Calculated properties

Task: estimate the PBE result for LaLuO6ScY (R3).
Answer: effective mass of electrons 0.57 m0